Computed values

DFT-PBE gives Sc₂SeTe₂ in P6̄m2 a softest optical mode frequency at q = 0 (negative if unstable) of 37.01 cm-1. DFT-PBEsol predicts that the (100) surface of Fe₂Ni₃ in C2/m (t_film = 3.6 Å) has a total magnetic moment per atom of 1.59 μ_B/atom.